DFT results

* L12 Ni3Ge in Pm-3m: r2SCAN meta-GGA phonon-limited resistivity at 300 K along the most conductive direction (r2SCAN, with any spin-orbit correction) 37.79 μΩ-cm